Calculated properties

Compound & Space group & Case & Method & Remark & Result \\
\hline
B$_2$C$_{13}$Mo$_{10}$Zr$_{10}$ & P1 & dopants on mutually distant sites & vdW-DF2 & doubtful: it includes the strain energy of another functional's geometry & E$_{int}$ of the pair (< 0 for attraction) 0.307 eV \\
FePd6Zn5 & C2/m & (100) surface, 13.0 Å film & HISS & doubtful: it includes the strain energy of another functional's geometry & surface energy γ 1.3 J/m2 \\
Ge$_2$O$_8$ScTa & I$\bar{4}$ & neutral Ge vacancy (site 2 of 2), supercell size: 24 atoms & HSE06 & - & mean outward relaxation of the nearest neighbours around the defect 0.147 Å; max. displacement of host atoms 0.163 Å \\
KSnFBr2 & P21/m & sheet, 2 layers & rVV10 & - & conduction-band effective mass 0.50 m_e \\
Ni$_8$V & I4/mmm & (110) face, thickness t = 10.4 Å & MEAM (force field) & - & surface energy γ 2.2 J/m2 \\
Hf$_2$Se$_6$Ti & - & Sb substituting for Ti in a sheet, 1 out of 4 & r2SCAN & - & unit cell dimension a 6.479 Å; vertical distance between the top and bottom atoms 3.152 Å; average bond length at the dopant site (6 nearest neighbors) 2.751 Å; change in the in-plane area per atom 1.610 % \\
AgAlZr & - & (100) film, ca. 11 Å thick, outermost silver exchanged for zinc & PBEsol & - & ⟨d$_{NN}$⟩ 2.737 Å; vertical distance between the top and bottom atoms 8.977 Å; substituent–host NN distance in the slab 2.663 Å \\
HfPtSi & P21/m & neutral Pt interstitial, 36-atom cell & rev-vdW-DF2 & - & D(E) averaged from about 0.4 eV below to about 0.4 eV above E$_F$ 0.348 states/eV per atom \\
CoNi5Cu4 & P4/mmm & (110) surface, 7.0 Å film & HSE06 & doubtful: the cells may be in different spin or electronic states, so their differences needn't come from the stated change & D(E) averaged from about 0.2 eV below to about 0.2 eV above E$_F$ 0.175 states/eV per atom; spin polarization near E$_F$ 37.66 %; maximum site-projected spin moment 1.902 μ_B \\
Ti3AlO & Cmcm & (110) surface, 11.6 Å film & LDA & - & D(E) averaged from about 0.2 eV below to about 0.2 eV above E$_F$ 0.889 states/eV per atom \\
MgHf2Pd9 & P4/mmm & - & PBEsol & - & D(E) averaged from about 0.4 eV below to about 0.4 eV above E$_F$ 0.548 states/eV per atom \\
Nb2CSb & R-3m & neutral Nb vacancy, 28-atom cell & r2SCAN & - & mean outward relaxation of the nearest neighbours around the defect 0.090 Å; max. displacement of host atoms 0.144 Å \\
Ca$_2$CdO$_3$ & P$\bar{3}$m1 & (10$\bar{1}$0) face, thickness t = 5.9 Å & LDA & - & E$_{vac}$ − E$_{VBM}$ 4.9 eV \\
Pt2AuZn6 & C2/m & Ag substituting for Zn (next to 3 Au, 4 Pt and 5 Zn), 1 in 24 & PBEsol & - & D(E) averaged from about 0.4 eV below to about 0.4 eV above E$_F$ 0.265 states/eV per atom \\
LuPo$_6$Rb$_3$Sc$_2$ & C2/m & - & r2SCAN & - & bulk modulus B 28 GPa \\
Ga$_4$PdPtSc$_2$ & Amm2 & (010) face, thickness t = 8.4 Å & r2SCAN & - & surface energy γ 1.6 J/m2 \\